Simulation summary

Q: What does ωB97M-V//ωB97X-D3(BJ) give for gaseous Hf(EtCp)(NMe2)2⁻ (anion of: bis(dimethylamido)(ethylcyclopentadienyl)hafnium) (remark: more diffuse functions might bind the anion more)?
A: The multiplicity of the electronic ground state is 1.

Task: estimate the ωB97M-V//ωB97X-D3(BJ) result for gaseous CoCl(tmeda)⁺ (cation of: chloro(tetramethylethylenediamine)cobalt).
Answer: multiplicity of the electronic ground state 4

Q: What does ωB97M-V//ωB97X-D3(BJ) give for gaseous ZrOI⁺ (cation of: iodooxozirconium)?
A: The multiplicity of the electronic ground state is 1.

Task: estimate the ωB97M-V//ωB97X-D3(BJ) result for gaseous CrCl4 (name: chromium tetrachloride).
Answer: multiplicity of the electronic ground state 3

Task: estimate the ωB97M-V//ωB97X-D3(BJ) result for gaseous Ru(allyl)(CO)2⁺ (cation of: (allyl)dicarbonylruthenium).
Answer: multiplicity of the electronic ground state 1

Task: estimate the ωB97M-V//ωB97X-D3(BJ) result for gaseous MoBr2(CO)3⁺ (cation of: dibromotricarbonylmolybdenum).
Answer: multiplicity of the electronic ground state 2

Task: estimate the ωB97M-V//ωB97X-D3(BJ) result for gaseous Ru(O)H⁻ (anion of: hydridooxoruthenium) (remark: a ground state's spin is unsure).
Answer: multiplicity of the electronic ground state 3

Task: estimate the ωB97M-V//ωB97X-D3(BJ) result for gaseous Ti(NH2)2⁻ (anion of: diamidotitanium).
Answer: multiplicity of the electronic ground state 2

Task: estimate the ωB97M-V//ωB97X-D3(BJ) result for gaseous CoCp(OH2)⁺ (cation of: aqua(cyclopentadienyl)cobalt).
Answer: multiplicity of the electronic ground state 4

Task: estimate the ωB97M-V//ωB97X-D3(BJ) result for gaseous WCl3(OH) (name: trichloro(hydroxo)tungsten).
Answer: multiplicity of the electronic ground state 3

Task: estimate the ωB97M-V//ωB97X-D3(BJ) result for gaseous NbBr2⁺ (cation of: niobium dibromide).
Answer: multiplicity of the electronic ground state 3

Q: What does ωB97M-V//ωB97X-D3(BJ) give for gaseous FeCpMe(CO) (name: carbonyl(cyclopentadienyl)(methyl)iron)?
A: The multiplicity of the electronic ground state is 3.

Q: What does ωB97M-V//ωB97X-D3(BJ) give for gaseous Ni(O2CH)2 (name: bis(formato)nickel) (remark: a ground state's spin is unsure)?
A: The multiplicity of the electronic ground state is 3.

Q: What does ωB97M-V//PBE0-D3(BJ) give for gaseous WCl5(SMe2)?
A: The ground-state spin multiplicity (2S+1) is 2.

Task: estimate the ωB97M-V//ωB97X-D3(BJ) result for gaseous GeClBr (name: bromochlorogermylene).
Answer: multiplicity of the electronic ground state 1

Task: estimate the ωB97M-V//ωB97X-D3(BJ) result for gaseous TiS⁻ (anion of: titanium monosulfide) (remark: spin-contaminated).
Answer: multiplicity of the electronic ground state 2